## Rh4Ni (space group Immm), (001) surface, 13.2 Å film
r²SCAN results
E_surf: 2.57 J/m2